First-principles data

Task: estimate the r2SCAN ΔSCF on r2SCAN+rVV10 geometries result for a surface Hf atom (bonded to 6 O, and to N of the adsorbate; 1.4 Å below the adsorbate-free surface's top heavy atom) beside intact adsorbed Ta(NMe2)5 on non-crystalline HfO2 carrying 6.7 OH per nm² of surface (surface coverage 0.84 nm⁻²) (remark: its lab check passed, but had no case like this; one small patch, and a learned potential made the glass; its calibration, in a metal, may not carry over; a bond of the surface opens; less sure for a transition metal in a compound).
Answer: Hf 4f7/2 binding energy (referenced to the vacuum level of the adsorbate-free surface, calibrated to one measured line) 21.06 eV